DFT results

formula  space group  method  ΔH<sub>f</sub> [eV/atom]
CuTaNbTe4  Pm  DFT (r2SCAN)  -0.4
Ca5Cu3  I4/mcm  DFT (r2SCAN)  -0.1
ThAgSn  P6<sub>3</sub>/mmc  DFT (r2SCAN)  -0.5
MnCrBr6  C2/m  r2SCAN+U+rVV10  -0.9
Rb<sub>4</sub>MgH<sub>6</sub>  P4/mnc  DFT (r2SCAN)  -0.2
YRu<sub>2</sub>Ga<sub>2</sub>C  P4/mmm  DFT (r2SCAN)  -0.5
CsLi<sub>2</sub>P  R-3m  r2SCAN+rVV10  -0.7
CuAsBrCl<sub>6</sub>  P1  r2SCAN+U+rVV10  -0.6